Simulation summary

r²SCAN predicts that aluminogermanate sodalite Al3Ge3ILi4O12 has a ∂E_g/∂p of 60.3 meV/GPa, a theoretical hydrostatic deformation potential of the gap (dE_g/dlnV) of -3.45 eV, a theoretical a_V (lowest direct gap) of -3.55 eV and a K of 57.3 GPa.
r²SCAN+rVV10 gives C14H14ClN (P-1, triclinic) a ∂E_g/∂p of -98.9 meV/GPa, a theoretical hydrostatic deformation potential of the gap (dE_g/dlnV) of 1.15 eV, a theoretical a_V (lowest direct gap) of 0.94 eV and a K of 11.6 GPa.
r²SCAN gives orthorhombic strontium tin oxide (Pnma, orthorhombic) a ∂E_g/∂p of 67.2 meV/GPa, a theoretical hydrostatic deformation potential of the gap (dE_g/dlnV) of -10.9 eV, a theoretical a_V (lowest direct gap) of -11.0 eV and a K of 162 GPa.
r²SCAN gives PbSO3 (P21/m) a ∂E_g/∂p of 55.9 meV/GPa, a theoretical hydrostatic deformation potential of the gap (dE_g/dlnV) of -3.27 eV, a theoretical a_V (lowest direct gap) of -3.27 eV and a K of 58.4 GPa.
r²SCAN predicts that AlBaN5O3Si4 (Cmc21, orthorhombic) has a ∂E_g/∂p of 25.2 meV/GPa, a theoretical hydrostatic deformation potential of the gap (dE_g/dlnV) of -3.70 eV, a theoretical a_V (lowest direct gap) of -2.92 eV and a K of 147 GPa.
r²SCAN predicts that KMnO8Se2 (P-1, triclinic) has a ∂E_g/∂p of -29.4 meV/GPa, a theoretical hydrostatic deformation potential of the gap (dE_g/dlnV) of 0.78 eV, a theoretical a_V (lowest direct gap) of 0.76 eV, a d(log moment)/d(log volume) of 0.04 and a K of 26.6 GPa.
r²SCAN+rVV10 gives AgBaInP2 (C2/m, monoclinic) a ∂E_g/∂p of 32.4 meV/GPa, a theoretical hydrostatic deformation potential of the gap (dE_g/dlnV) of -1.63 eV, a theoretical a_V (lowest direct gap) of -2.25 eV and a K of 50.3 GPa.
r²SCAN+rVV10 predicts that CuCd2GaSe4 (I-42m) has a ∂E_g/∂p of 59.2 meV/GPa, a theoretical hydrostatic deformation potential of the gap (dE_g/dlnV) of -3.66 eV, a theoretical a_V (lowest direct gap) of -3.66 eV and a K of 61.9 GPa.
r²SCAN+rVV10 predicts that C16H14CuO6 (P21/c) has a ∂E_g/∂p of -147 meV/GPa, a theoretical hydrostatic deformation potential of the gap (dE_g/dlnV) of 2.60 eV, a theoretical a_V (lowest direct gap) of 3.22 eV and a K of 17.7 GPa.
r²SCAN+rVV10 predicts that C8H18N2O4 (P-1) has a ∂E_g/∂p of -34.2 meV/GPa, a theoretical hydrostatic deformation potential of the gap (dE_g/dlnV) of 0.57 eV, a theoretical a_V (lowest direct gap) of 0.99 eV and a K of 16.8 GPa.
r²SCAN predicts that Ge2HfO6 (C2/c, monoclinic) has a ∂E_g/∂p of 39.4 meV/GPa, a theoretical hydrostatic deformation potential of the gap (dE_g/dlnV) of -3.53 eV, a theoretical a_V (lowest direct gap) of -4.55 eV and a K of 89.6 GPa.
r²SCAN+rVV10 gives Sc2SrTe4 (Pnma, orthorhombic) a ∂E_g/∂p of -60.9 meV/GPa, a theoretical hydrostatic deformation potential of the gap (dE_g/dlnV) of 3.01 eV, a theoretical a_V (lowest direct gap) of 3.01 eV and a K of 49.4 GPa.
r²SCAN predicts that Cr2H6In3KO14 (R-3m, rhombohedral) has a ∂E_g/∂p of -34.3 meV/GPa, a theoretical hydrostatic deformation potential of the gap (dE_g/dlnV) of 1.38 eV, a theoretical a_V (lowest direct gap) of 1.38 eV and a K of 40.1 GPa.
r²SCAN gives beta-YF3-type samarium trifluoride (remark: 4f levels left out) a ∂E_g/∂p of 49.4 meV/GPa, a theoretical hydrostatic deformation potential of the gap (dE_g/dlnV) of -6.20 eV, a theoretical a_V (lowest direct gap) of -6.13 eV and a K of 125 GPa.
r²SCAN+U predicts that Fe3Mn2O24P6Ti (P1, triclinic) has a ∂E_g/∂p of 13.8 meV/GPa, a theoretical hydrostatic deformation potential of the gap (dE_g/dlnV) of -1.78 eV, a theoretical a_V (lowest direct gap) of -1.56 eV, a d(log moment)/d(log volume) of 0.15 and a K of 129 GPa.
r²SCAN predicts that cesium ruthenate(VI) (Pnma, orthorhombic) has a ∂E_g/∂p of -8.5 meV/GPa, a theoretical hydrostatic deformation potential of the gap (dE_g/dlnV) of 0.19 eV, a theoretical a_V (lowest direct gap) of 0.17 eV, a d(log moment)/d(log volume) of 0.03 and a K of 22.9 GPa.
r²SCAN+rVV10 predicts that CsCuS6 (P-1, triclinic) has a ∂E_g/∂p of -110 meV/GPa, a theoretical hydrostatic deformation potential of the gap (dE_g/dlnV) of 2.04 eV, a theoretical a_V (lowest direct gap) of 2.03 eV and a K of 18.6 GPa.
r²SCAN+rVV10 predicts that C8HCsN4O2 (P-1, triclinic) has a ∂E_g/∂p of -155 meV/GPa, a theoretical hydrostatic deformation potential of the gap (dE_g/dlnV) of 2.32 eV and a K of 14.9 GPa.
r²SCAN+rVV10 gives Al2Mg2Te5 (P-3m1, trigonal) a ∂E_g/∂p of -62.5 meV/GPa, a theoretical hydrostatic deformation potential of the gap (dE_g/dlnV) of 1.90 eV, a theoretical a_V (lowest direct gap) of -3.25 eV and a K of 30.4 GPa.
r²SCAN gives Ba3N3Os (P63/m, hexagonal) a ∂E_g/∂p of 12.0 meV/GPa, a theoretical hydrostatic deformation potential of the gap (dE_g/dlnV) of -0.66 eV, a theoretical a_V (lowest direct gap) of -0.27 eV, a d(log moment)/d(log volume) of 0.40 and a K of 54.9 GPa.
r²SCAN gives La2O4 (C2/m, monoclinic) a ∂E_g/∂p of -5.8 meV/GPa, a theoretical hydrostatic deformation potential of the gap (dE_g/dlnV) of 0.71 eV, a theoretical a_V (lowest direct gap) of -0.26 eV and a K of 123 GPa.
r²SCAN+U predicts that BCoH2NaO9P2 (P21/c, monoclinic) has a ∂E_g/∂p of -18.3 meV/GPa, a theoretical hydrostatic deformation potential of the gap (dE_g/dlnV) of 1.13 eV, a theoretical a_V (lowest direct gap) of 1.16 eV, a d(log moment)/d(log volume) of -0.01 and a K of 61.6 GPa.
r²SCAN+rVV10 predicts that W2MoTe2Se2S2 (P3m1) has a ∂E_g/∂p of 4.9 meV/GPa, a theoretical hydrostatic deformation potential of the gap (dE_g/dlnV) of -0.17 eV, a theoretical a_V (lowest direct gap) of -1.56 eV and a K of 34.3 GPa.
r²SCAN+U gives CoO5ScSr2 (P21, monoclinic) a ∂E_g/∂p of 7.4 meV/GPa, a theoretical hydrostatic deformation potential of the gap (dE_g/dlnV) of -0.56 eV, a d(log moment)/d(log volume) of 0.04 and a K of 74.9 GPa.